DFT results

- MgYPt2, (110) surface slab, around 7 angstroms thick, outermost magnesium swapped out for aluminum: PBEsol (remark: doubtful) work function Φ 3.8 eV